DFT results

We ran r²SCAN+U on Ba2NiIrO6 (Fm-3m) (at 300 K) and found that its phonon thermal conductivity (κ_ph) is 6.7 W/(m K), its phonon thermal conductivity of the isotopically pure crystal is 6.8 W/(m K), its phonon thermal conductivity κ_ph in grains of size 100 nm is 4.7 W/(m K), its lattice thermal diffusivity (D_lat) is 2.6 mm²/s, its heat capacity at constant volume (C_v) is 2.61 MJ/(m³ K) and its heat-capacity-weighted mean anharmonic linewidth relative to frequency (%) is 1.6.
We ran r²SCAN + spin-orbit coupling on holes in zirconium triselenide (Cmcm) (remark: The undoped crystal's own electrons and holes change the coefficient by 10 μV/K or more up to 10¹⁹ per cm³ at 600 K and up to 10²⁰ at 900 K, and the second set's often at heavier doping and lower temperature too. Those values, of which some even have their sign reversed, hang on the gap, and on giving electrons and holes the same relaxation time. r2SCAN usually makes a gap too narrow. HSE06 gives these bands a gap of 0.91 eV) and found that its Seebeck coefficient S at T = 600 K and doping concentration 1e+18 cm⁻³ is 42 μV/K, its Seebeck coefficient S at T = 600 K and doping concentration 1e+19 cm⁻³ is 406 μV/K, its Seebeck coefficient S at T = 600 K and doping concentration 1e+20 cm⁻³ is 234 μV/K and its Seebeck coefficient S at T = 600 K and doping concentration 1e+21 cm⁻³ is 90 μV/K.
We ran HSE on cubic perovskite rubidium lead trichloride and found that its high-frequency relative permittivity is 3.42, its refractive index (RI) is 1.85, its birefringence is 0.000, its sub-gap reflectivity R is 0.089 and its high-frequency polarizability α_∞ is 18.8 Å³ per formula unit.
We ran r²SCAN+rVV10 on C6H4Cl2N2NiS (Pmma) and found that its mean phonon frequency ⟨ω⟩ for Ni atoms is 188 cm^-1, its mean phonon frequency ⟨ω⟩ for C atoms is 863 cm^-1, its mean phonon frequency ⟨ω⟩ for N atoms is 684 cm^-1, its mean phonon frequency ⟨ω⟩ for H atoms is 1652 cm^-1, its mean phonon frequency ⟨ω⟩ for S atoms is 361 cm^-1 and its mean phonon frequency ⟨ω⟩ for Cl atoms is 180 cm^-1.
We ran r²SCAN on GaRbPH (P3m1) and found that its 298 K rms displacement ⟨u_c²⟩^(1/2) of hydrogen atoms is 0.144 Å and its rms vibrational amplitude of hydrogen in a direction perpendicular to c at 298 K is 0.203 Å.
When lithium triniobate (Cm) is calculated with r²SCAN, the elastic constant C44 is 35.5 GPa, the elastic constant C55 is 30.7 GPa, the elastic constant C66 is 39.9 GPa, the elastic constant C15 is -6.3 GPa, the elastic constant C25 is -11.4 GPa and the elastic constant C35 is 6.9 GPa.
We ran PBEsol + spin-orbit coupling on LiCaSn (P-6m2) and found that its maximum phonon energy is 46 meV.
We ran r²SCAN + spin-orbit coupling on electrons in Ta4Ir5Sb5 (I-4) (remark: The undoped crystal's own electrons and holes change the coefficient by 10 μV/K or more up to 10¹⁸ per cm³ at 900 K, and the second set's often at heavier doping and lower temperature too. Those values hang on the gap, and on giving electrons and holes the same relaxation time. HSE06 gives these bands a gap of 1.53 eV) and found that its Seebeck coefficient S at T = 300 K and doping concentration 1e+18 cm⁻³ is -507 μV/K, its Seebeck coefficient S at T = 300 K and doping concentration 1e+19 cm⁻³ is -312 μV/K, its Seebeck coefficient S at T = 300 K and doping concentration 1e+20 cm⁻³ is -141 μV/K and its Seebeck coefficient S at T = 300 K and doping concentration 1e+21 cm⁻³ is -30 μV/K.